## Cu2Sb2S5 [P-3m1]
PBE+D3(BJ) results
volume: 18.7 Å³ per atom